* Nb-Mo compound NbMo (space group #129), (100) face, t_film = 9.0 Å: rVV10 work function 4.65 eV
* Hf2Zr3N4 (hafnium zirconium nitride) (space group #164), (10-10) face, t_film = 5.6 Å: r2SCAN+SOC work function 3.70 eV
* Ge6SiC (space group Cm), (010) surface, 5.6 Å film: HISS work function 5.19 eV
* Pt-Pd-Al compound Pt8PdAl2 (space group #12), (001) face, t_film = 11.9 Å: DFT (PBEsol) work function 4.99 eV
* Zr-Pd-Ni-Al compound Zr2Pd3NiAl2 (space group #156), (11-20) face, t_film = 10.5 Å: HISS work function 4.28 eV
* (010)-oriented AgSbSe surface (space group #62), t_film = 10.7 Å: HSE06 hybrid DFT work function 4.99 eV
* Sc-Zn compound ScZn2 (space group #194), (10-10) face, t_film = 4.5 Å: vdW-DF-C09 work function 2.60 eV
* La-Rh compound La2Rh (space group #166), (11-20) face, t_film = 8.5 Å: r2SCAN+SOC work function 2.90 eV
* Mn-Ni-Al compound Mn2NiAl3 (space group #123), (110) face, t_film = 3.9 Å: r2SCAN meta-GGA work function 4.52 eV
* Rh2Pt7 (space group P-31m), (10-10) surface, 16.5 Å film: optB88-vdW work function 5.32 eV
* KOsOCl4, Cs substituting for K in a sheet, 1 in 4: rVV10 work function 6.69 eV
* IrPtGe4 (iridium platinum germanide) (space group #141), (110) face, t_film = 6.3 Å: r2SCAN meta-GGA work function 4.72 eV
* Sc-Rh-Au-Ag compound Sc4RhAu2Ag (space group #166), (11-20) face, t_film = 7.1 Å: HSE03 work function 3.58 eV
* Sc3CuZn3Si2 (space group P-62m), (10-10) surface, 11.1 Å film: r2SCAN meta-GGA work function 3.44 eV
* Sc5MnCu4 (space group P4/mmm), (110) surface, 9.0 Å film: BEEF-vdW work function 3.53 eV
* K2NaZnF6 (potassium sodium zinc fluoride), (110) film, about 9 Å thick, with chlorine in place of the outermost fluorine: HSE03 (remark: doubtful) work function 6.08 eV
* SrCa2Ga2 (space group I4/mmm), (100) surface, 7.3 Å film: HSE06 hybrid DFT work function 2.88 eV
* Y3NiZn2Al3 (space group P-62m), (10-10) surface, 18.0 Å film: HSE06 hybrid DFT work function 2.95 eV
* Ni2AlP (space group P21/c), (001) surface, 7.8 Å film: DFT-LDA work function 4.71 eV
* (110)-oriented Hf4C3N surface (space group #123), t_film = 11.4 Å: SOGGA work function 3.43 eV
* Zr-Au compound ZrAu2 (space group #139), (100) face, t_film = 5.3 Å: DFT-LDA work function 4.06 eV
* ScAuGa (space group P63/mmc), (11-20) surface, 8.8 Å film: HSE06 hybrid DFT work function 4.39 eV
* Co-Ga-Al compound CoGa2Al6 (space group #71), (001) face, t_film = 18.7 Å: HSE06 hybrid DFT work function 4.48 eV
* Zr-Pt-Pd-Zn compound Zr3Pt2PdZn3 (space group #189), (10-10) face, t_film = 6.2 Å: r2SCAN+SOC work function 3.85 eV